* As2 In3 Sb1 (space group #6), neutral missing As atom (site 4 of 4), 24-atom cell: DFT (LDA) calculated energy of the lowest unoccupied state relative to the highest occupied state 0.000 eV
* Ge1 Se1 Sn2 Te2 (space group #156): DFT-PBEsol Hill shear modulus 27.94 GPa, VRH-averaged elastic modulus E 68.91 GPa, single-crystal elastic constant C11 90.22 GPa, single-crystal elastic constant C12 22.01 GPa, single-crystal elastic constant C13 29.35 GPa
* Ag2 K1 Sb1 Te4 (space group #121): RPBE average electron effective mass 0.51 mₑ
* S1 Sn1 Te1 (space group #156), neutral interstitial H atom, 24-atom cell: RPBE+D3 average DOS within approximately ±0.4 eV of the Fermi level 0.424 states/eV per atom
* Cu (space group Fm-3m), (110) surface, 10.1 Å film: PET-MAD-S 1.6 (machine-learned potential) surface formation energy 1.86 J/m^2; vs measured: Cu (Fm-3m): mean surface energy = 1.65 J/m² (solid-vapour)
* Au1 La2 Pt3 Si2 Sn2 (space group #5): DFT-PBEsol average DOS within approximately ±0.4 eV of the Fermi level 0.484 states/eV per atom
* Al6SbAs5 (space group P31m), (10-10) surface, 12.2 Å film: DFT-PBE electron affinity 3.69 eV
* C1 N2 Nb2 W1 (space group #156), (11-20) facet, 8.8 Å film: DFT-PBE work function φ 4.23 eV
* delafossite YCuO2 (space group R-3m), Mg substituting for Cu, 1 in 7: DFT-PBEsol net μ_spin per cell 0.926 μB, largest atomic spin magnetic moment 0.036 μB
* WMo2S6 (space group Cm), sheet, 2 layers: PBE+D3(BJ) cleaving energy 0.56 J/m^2
* Lu1 O6 Y3 (space group #146): DFT-PBE lattice parameter a 5.760 Å, unit-cell parameter c 15.09 Å
* Ga1 In1 N2 (space group #122), (110) facet, 6.8 Å film: MACE-MPA-0 (machine-learned potential) surface formation energy 1.36 J/m^2
* TlNaF2 (space group R-3m), (11-20) surface, 7.0 Å film: DFT-PBE valence band maximum below the vacuum level 5.32 eV
* Al2 Cu1 Mg1 (space group #63), (001) facet, 7.0 Å film: DFT-PBEsol work function φ 3.98 eV
* C1 Ge3 (space group #156), (11-20) facet, 5.4 Å film: DFT-PBE (remark: doubtful: it includes the strain energy of another functional's geometry) surface formation energy 0.47 J/m^2
* delta-AuSn, (10-10) facet, 3.8 Å film: PBE+D3(BJ) (remark: doubtful: it includes the strain energy of another functional's geometry) surface formation energy 0.82 J/m^2